[r2SCAN meta-GGA] TiMnAgSe4 (Imma): magnetic moment = 0.0 μB/atom